{"compound": "strontium lead silicide (Sr2PbSi2)", "space_group": "Cmmm", "method": "r2SCAN, from the optical spectrum", "intraband plasma frequency [eV]": 4.01}
{"compound": "Rb3VO(CO3)(O2)2", "space_group": "Cm", "method": "HSE06", "theoretical min. direct gap [eV]": 4.23}
{"compound": "CeRuSi", "space_group": "P4/nmm", "method": "r2SCAN", "E_form [eV/atom]": -0.83}
{"compound": "calcium hydride fluoride (CaHF)", "space_group": "F-43m", "method": "r2SCAN+rVV10", "volume [Å^3/atom]": 13.2}
{"compound": "Cs2PdCl4F", "space_group": "Amm2", "method": "r2SCAN", "maximum phonon frequency ω_max at the Gamma point (no NAC) [cm-1]": 459}
{"compound": "Na2InO2F", "space_group": "P63/mmc", "method": "r2SCAN", "shear elastic modulus [GPa]": 51.1, "E [GPa]": 128}
{"compound": "anti-Ruddlesden-Popper Ba4Sb2O", "space_group": "I4/mmm", "method": "r2SCAN", "theoretical min. direct gap [eV]": 0.97}
{"compound": "calcium hafnium bromide (CaHfBr6)", "space_group": "R-3", "method": "G0W0 from r2SCAN (with r2SCAN's spin-orbit coupling added)", "theoretical minimum direct band gap (G0W0+SOC) [eV]": 5.26, "theoretical G0W0+SOC direct–fundamental gap difference [eV]": 0.07}
{"compound": "lutetium iridium germanide (LuIrGe)", "space_group": "Pnma", "method": "r2SCAN+rVV10", "net magnetic moment μ [μB/atom]": 0.00}
{"compound": "barium aluminum telluride (Ba3Al2Te6)", "space_group": "C2/c", "method": "r2SCAN+rVV10 with independent particles and HSE06's gap", "IPA optical dielectric constant": 6.33, "polarization anisotropy of the absorption onset [eV]": 0.16, "theoretical maximum solar cell efficiency for a film 500 nm thick [%]": 5.7, "absorption coefficient at 589 nm [per μm]": 0.00}
{"compound": "YGeI", "space_group": "P-3m1", "system": "compare: mixture", "method": "PBE", "equilibrium volume V0 (GGA-PBE) [Å^3/atom]": 32.68, "PBE formation energy [eV/atom]": -0.992}
{"compound": "SbOCl", "space_group": "C2/m", "method": "DD-RSH-CAM with spin-orbit coupling", "theoretical difference between the lowest direct and fundamental band gaps (E_dir − Eg) in DD-RSH-CAM [eV]": 0.00}